Calculated properties

compound	symmetry	theory	calculated Eg [eV]
ZrSi2GeO8	Cm	HSE06	5.6